Computed values

SrRhZn [P-6m2, hexagonal] was studied in AM05, where its near-Fermi-level density of states (DOS, window half-width ≈ 0.2 eV) equals 0.349 states/eV per atom and its ⟨v_F⟩ equals 6.790 10⁵ m/s. Within LDA+SOC, HfSnS2Te2 [P3m1] is found to have a near-Fermi-level density of states (DOS, window half-width ≈ 0.2 eV) of 0.219 states/eV per atom. Within r2SCAN meta-GGA, MgY2N [P6_3/mmc, hexagonal] is found to have a near-Fermi-level density of states (DOS, window half-width ≈ 0.2 eV) of 1.037 states/eV per atom. Ti2Pt2Cu2InAl [P-4m2, tetragonal] was studied in vdW-DF2, where its near-Fermi-level density of states (DOS, window half-width ≈ 0.2 eV) equals 0.529 states/eV per atom. Zr2Ti2PbAs [I4mm, tetragonal] (in the unit cell of Zr2Ti2PbSb) was studied in vdW-DF-C09, where its near-Fermi-level density of states (DOS, window half-width ≈ 0.2 eV) equals 0.910 states/eV per atom. Within HSE06 hybrid DFT, Ta3W2 [I4/mmm, tetragonal] (in the unit cell of Ta3Nb2) is found to have a near-Fermi-level density of states (DOS, window half-width ≈ 0.2 eV) of 0.800 states/eV per atom. Sr2RuGa [R3m, rhombohedral] (at 4.5 GPa) was studied in HSE06 hybrid DFT, where its near-Fermi-level density of states (DOS, window half-width ≈ 0.2 eV) equals 0.715 states/eV per atom and its ⟨v_F⟩ equals 4.034 10⁵ m/s. SrLaAg2Bi2 [P-3m1] was studied in r2SCAN meta-GGA, where its near-Fermi-level density of states (DOS, window half-width ≈ 0.2 eV) equals 0.397 states/eV per atom.